First-principles data

DFT (r2SCAN) predicts that the (10-10) surface plane of hexagonal Y2NiAs2 (P63/mmc) (As (out of Y2As) termination above 2 Y (out of Y2As) and Ni2As2) has a tensile surface stress averaged over directions of 0.6 N/m.

DFT (r2SCAN) predicts that the (001) surface plane of monoclinic Sr6FeIr2O12 (C2/m) (3 O termination above 3 Sr) has a tensile surface stress averaged over directions of 1.9 N/m.

r²SCAN+rVV10 gives the (110) surface plane of orthorhombic K2S3 (Cmc21) (K termination above S and S) a tensile surface stress averaged over directions of 0.0 N/m.

DFT (r2SCAN) predicts that the (021) surface plane of orthorhombic Ca2InN (Cmcm) (CaIn termination above N) has a tensile surface stress averaged over directions of 0.6 N/m.

r²SCAN+U+rVV10 predicts that the (010) surface plane of orthorhombic (NH4)2VOF4 (Pna21) (H termination above H (out of NH2), NH (out of NH2) and F) has a tensile surface stress averaged over directions of 0.5 N/m.

DFT (r2SCAN) gives the (110) surface of LaIr2 (Fd-3m) (ending in half a plane of Ir over LaIr) a tensile surface stress averaged over directions of 1.8 N/m.

DFT (r2SCAN) gives the (010) surface plane of monoclinic CuCo(PO4)2 (P21/m) (O termination above O and CuCoP2O4) a tensile surface stress averaged over directions of 2.0 N/m.

DFT (r2SCAN) predicts that the (010) surface plane of orthorhombic Co4Ir5 (Immm) (Ir (out of Co2Ir) termination above 2 Co (out of Co2Ir), 3 Ir, Co2Ir, Co2Ir and 3 Ir) has a tensile surface stress averaged over directions of 1.7 N/m.

DFT (r2SCAN) gives the (10-11) surface plane of hexagonal BaZnSi (P63/mmc) (a half-occupied layer of Ba termination above Zn) a tensile surface stress averaged over directions of 0.3 N/m.

DFT (r2SCAN) gives the (10-10) surface plane of trigonal Mg2Pd3Cu (P-3m1) (MgPd termination above PdCu) a tensile surface stress averaged over directions of 2.0 N/m.

DFT (r2SCAN) gives the (101) surface plane of layered perovskite Sr2TiO4 (a half-occupied layer of O termination above Sr) a tensile surface stress averaged over directions of 0.1 N/m.

DFT (r2SCAN) gives the (11-20) surface plane of rhombohedral Sr4RuO6 (R-3c) (2 Sr termination above 2 O) a tensile surface stress averaged over directions of -0.2 N/m.

DFT (r2SCAN) gives the (101) surface plane of orthorhombic Sc3InS (Pnma) (2 Sc termination above S) a tensile surface stress averaged over directions of 0.8 N/m.

DFT (r2SCAN) predicts that the (10-1) surface plane of monoclinic BiIrO4 (P21/c) (2 O termination above O) has a tensile surface stress averaged over directions of 1.2 N/m.

DFT (r2SCAN) gives the (100) surface plane of face-centered cubic Sn (Sn termination above Sn) a tensile surface stress averaged over directions of 0.8 N/m.

DFT (r2SCAN) predicts that the (110) surface plane of cubic V6GaSi (Pm-3) (a half-occupied layer of V termination above 2 V and GaSi) has a tensile surface stress averaged over directions of -0.3 N/m.

DFT (r2SCAN) gives the (001) surface plane of tetragonal Sr5Pd2In (I4/mcm) (a half-occupied layer of In termination above 2 Sr) a tensile surface stress averaged over directions of 0.0 N/m.

DFT (r2SCAN) gives the (010) surface plane of monoclinic LaTaO4 (C2/c) (2 O termination above La) a tensile surface stress averaged over directions of 1.1 N/m.

DFT (r2SCAN) predicts that the (10-10) surface plane of trigonal BaZn2F6 (P-31m) (2 F termination above Zn) has a tensile surface stress averaged over directions of 0.2 N/m.

r²SCAN+rVV10 gives the (100) surface plane of tetragonal Y5Bi4Se (I4/m) (a half-occupied layer of YSe termination above YBi) a tensile surface stress averaged over directions of 0.6 N/m.

DFT (r2SCAN) predicts that the (101) surface of SrPtAuSn2 (P4/nmm) (ending in half a plane of Sr over AuSn) has a tensile surface stress averaged over directions of 0.7 N/m.

DFT (r2SCAN) gives the (101) surface plane of monoclinic Cu2CdGeSe2S2 (C2) (CuS termination above CdGeSe2) a tensile surface stress averaged over directions of 0.2 N/m.

DFT (r2SCAN) gives the (01-1) surface plane of triclinic AgScCr2O8·2H2O (P-1) (H termination above a half-occupied layer of Ag and OH) a tensile surface stress averaged over directions of -0.7 N/m.

r²SCAN+U+rVV10 gives the (001) surface of CoSb2S2O4F12 (P-1) (ending in F over F and O) a tensile surface stress averaged over directions of 0.2 N/m.